DFT results

rubidium lithium vanadium fluoride (Rb₂LiVF₆) (Fm-3m), nickel atom occupying a vanadium lattice site, 1-in-4 replacement
functional: MS-PBEl
spin polarisation near the Fermi level: 99.70 %
net spin moment of the cell: 7 μB
largest spin moment on one atom: 1.751 μB

Nb4Ru5Ir (P-1), (001) surface, 12.2 Å film
functional: PET-OMAD-S (machine-learned potential)
surface energy: 2.7 J/m2

Y-In-Sn compound Y₈InSn₅ (I-4), neutral native yttrium interstitial, 28-site supercell
functional: DFT-r2SCAN
remark: doubtful: the average over energy may be far from the value at the Fermi level itself, and can even change the other way
density of states within about 0.4 eV of the Fermi level: 0.515 states/eV per atom

ZnHg2Te3 (Cmc21)
functional: DFT-r2SCAN
remark: doubtful: the gap is so narrow that the bands may be inverted
electron effective mass: 0.02 m_e

ordered InP₀.₈Sb₀.₂(010) slab (Cm), t_film = 4.2 Å
functional: DFT-HSE06
surface energy: 0.5 J/m2

magnesium gold fluoride (MgAuF₅) (P-1), iron atom occupying a magnesium lattice site, 1-in-4 replacement
functional: DFT-HSE06
remark: doubtful: two programs disagree under PBEsol
computed widest gap near the Fermi level: 1.937 eV

Sn4Ge11Si (P3m1), neutral Ge vacancy (site 1 of 11), 48-atom cell, from the pure elements
functional: BEEF-vdW
remark: doubtful: it includes the strain energy of another functional's geometry
formation energy: 1.8 eV

Tl₂HgSiTe₄ (I-42m)
functional: PET-OMat-S (machine-learned potential)
lowest optical phonon at the zone centre (negative if imaginary): 15.71 cm⁻¹

CuBC₄N₄ (P-43m), rhenium atom occupying a copper lattice site, 1-in-4 replacement
functional: SCAN+rVV10
net spin moment of the cell: 1.999 μB
largest spin moment on one atom: 0.980 μB

Cd₄Zn₂Se₅Te (Cm)
functional: Stillinger-Weber (force field)
shear modulus (Hill average): 30.72 GPa
Young's modulus (Hill average): 78.30 GPa
Poisson's ratio (Hill average): 0.275
longitudinal speed of sound in a polycrystal: 4.179 km/s
transverse speed of sound in a polycrystal: 2.329 km/s
elastic Debye temperature: 257.5 K

Pd-Al compound Pd₁₃Al₉ (P-3m1), cobalt atom occupying a palladium lattice site (site 1 of 4), 1-in-26 replacement
functional: DFT-r2SCAN
density of states within about 0.4 eV of the Fermi level: 0.295 states/eV per atom
spin polarisation near the Fermi level: -1.90 %
net spin moment of the cell: 2.031 μB
largest spin moment on one atom: 2.022 μB

Hf₄C₃O (Cmmm), nitrogen atom occupying a carbon lattice site (site 1 of 2), 1-in-12 replacement
functional: DFT-HSE06
density of states within about 0.4 eV of the Fermi level: 0.188 states/eV per atom